Task: estimate the rev-vdW-DF2 result for Ru(EtCp)(dmpd) adsorbed on Ru(10-15) (dmpd: 2,4-dimethylpentadienyl).
Answer: shortest bond from adsorbate Ru to surface Ru 2.48 Å, smallest bond length between C of the adsorbate and Ru of the surface 2.13 Å, longest intra-adsorbate C-C bond length 1.53 Å, longest Ru–C bond in the adsorbed species 2.43 Å, Ru-H bond length of the adsorbed species 1.96 Å and C-H bond length of the adsorbed species 1.14 Å